At the PBEsol ΔSCF on r2SCAN+rVV10 geometries level, a surface Ir atom (bonded to 9 Ir, and to Mo of the adsorbate; 0.1 Å above the adsorbate-free surface's top heavy atom) beside intact adsorbed MoO2Cl2 on bare Ir(111) surface (θ = 0.98 nm⁻²) (remark: its lab check passed, but had no case like this; partly dissociated, with a bond stretched by over 18%; at best metastable, as a reacted form is lower) shows a core-level Ir 4f7/2 binding energy (from the Fermi level, calibrated to one measured line) of 60.52 eV and a core-level Ir 4f7/2 binding-energy shift (relative to the substrate's own line) of -0.29 eV.